Simulation summary

Cu at the coincidence interface of Mo(110) with Ru(0001), substituting on the most open Mo site, one solute atom per 1.05 nm², matched at 15:16 surface cells, rotated by 24.7°, Ru strained by 3% and 0.9% / DFT-r2SCAN (remark: not checked against measurements; an idealized interface, with no sites tried inside the Ru) / segregation energy from a substitutional site in bulk Mo (negative if bound) -0.52 eV
gas-phase dissociative ionization e⁻ + imidazole → C3H3N2 (SMILES C1=CN=C[N]1) + H⁺ + 2 e⁻ / ωB97M-V//ωB97X-D3(BJ) / thermochemical threshold energy at 0 K 17.52 eV
W(110) (clean surface), reaction [C7H7N]H* + Hf(NMe2)4 → [C7H7N]Hf(NMe2)3* + HNMe2 (Hf(NMe2)4 = tetrakis(dimethylamido)hafnium) at a full inhibitor layer of p-toluidine (bound by toluidine → C7H8N* + ½ H2; 2.0 per nm²), 1.48 nm² cell / rev-vdW-DF2//r2SCAN+rVV10 (remark: not checked against measurements) / transition-state energy (relative to the separated reactants) -0.14 eV / activation barrier (from the adsorbed state) 0.68 eV / reaction energy (from the separated reactants to the adsorbed products) -0.61 eV / reaction energy (from the separated reactants to the separated products) -0.31 eV
SiBr₂I(ads) → SiBrI(ads) + Br(ads) on Si-terminated TaSi₂(101̄2) / rev-vdW-DF2 (remark: not checked against measurements) / reaction energy (each species adsorbed separately) -0.26 eV
adsorbate-free Si(001)-(2×1), reaction PH3(g) → PH2* + H* (dissociative adsorption) at neighbouring atoms of two dimers in one row (bare Si and bare Si), 2.36 nm² cell / r2SCAN+rVV10 / P-Si distance at the transition state (a bond that the reaction forms) 2.26 Å / H-Si distance at the transition state (a bond that the reaction forms) 1.86 Å / P-H distance at the transition state (a bond that the reaction breaks) 1.72 Å / lower bound on the transition state's imaginary frequency 936 cm-1
amorphous SiO₂ surface with a Si-CH₃ density of 4.1 nm⁻², aniline adsorbed, 1.45 nm² cell, gas at 10 Pa / transition-state theory on ωB97M-V//r2SCAN+rVV10 (remark: not checked against measurements; one patch of a glass that a learned potential made; the slab may have a lower form) / log10 of the equilibrium fractional coverage by the intact molecule, ignoring reactions (250 °C) -4.8
clean monoclinic ZrO₂(1̄11) surface, F atom (bonded to Zr of the surface) of reacted XeF2 (split into Xe (on Zr) and 2 × F (on Zr)), coverage 0.75 per nm² / HSE06 ΔSCF on r2SCAN+rVV10 geometries (remark: its lab check passed, but had no case like this; other products may be lower) / core-level F 1s binding energy (from the vacuum level of the adsorbate-free surface, calibrated to one measured line) 688.59 eV
additional F atom in a-Ta₄N₅, in one cell, at the most stable site, with nearby atoms Ta 2.08, Ta 2.27, Ta 2.30 Å away, without zero-point energy / DFT-r2SCAN (remark: not checked against measurements; a most stable site has a host atom moved to another place, and a lower one may have been missed; a learned potential made the glass) / solution energy at the most stable site (per atom, from F2 gas) -4.25 eV
face-centered cubic Rh(111) with one adsorbed Cl atom in each surface cell, 100 Å² surface cell / PBEsol + Boltzmann transport (remark: the same calculation in r2SCAN missed its lab check) / diffuseness 1 - p of electron scattering (share of drift momentum lost, 0 if specular) 0.749 / added resistivity times thickness per surface of a thick film 3.91 μΩ cm nm / diffuse-scattering cross-section per defect 12.7 Å² / rise in resistivity times thickness over the clean surface's, scaled to one defect per nm² 0.66 μΩ cm nm
gas-phase ligand exchange Mo(N(CH3)2)4 + SiH2Cl2 → Mo(N(CH3)2)3Cl + SiH2ClN(CH3)2 / ωB97X-D3(BJ) / Mo-N distance (reacting bond in the first reactant) 1.93 Å / Mo-N Mayer bond order (reacting bond in the first reactant) 0.96 / Hirshfeld charge on the Mo in the first reactant 0.64 e / Si-Cl distance (reacting bond in the second reactant) 2.04 Å / Si-Cl Mayer bond order (reacting bond in the second reactant) 1.18 / Hirshfeld charge on the Si in the second reactant 0.35 e
NaCl-type MgO with 1 Be substituted for Mg per 16 formula units, (111) film at -1% biaxial strain, space group Cm, pseudocubic axes a ≤ b ≤ c / r2SCAN+rVV10 (remark: this method missed its lab check; r2SCAN+rVV10 missed a lab check of how strain shifts anatase's soft mode) / soft-mode frequency along a 418 cm-1 / soft-mode frequency along b 418 cm-1 / soft-mode frequency along c 376 cm-1 / soft-mode share of the ionic permittivity along a 0.13 / soft-mode share of the ionic permittivity along b 0.13 / soft-mode share of the ionic permittivity along c 0.12
ordered Hf₀.₅Zr₀.₅O₂ in Pc, monoclinic, germanium incorporated on the hafnium sublattice (Ge_Hf), polar orthorhombic phase, Hf and Zr in alternate (001) planes, charge -1, spin 1/2, about C1 symmetry, nucleus: O with 2 Zr at 2.12 to 2.19 Å, 1 Hf at 2.20 Å and 1 Ge at 2.31 Å, 2.31 Å from the atom with the most spin / DD-PBE0 on HSE06 geometries (remark: this charge is never the stable one) / isotropic ¹⁷O hyperfine coupling a -75.0 MHz / axial ¹⁷O hyperfine coupling b (A∥ = a + 2b) -13.0 MHz / quadrupole coupling eQVzz/h of ¹⁷O 1.07 MHz / net spin on the atom (in its Voronoi cell) 0.091 electrons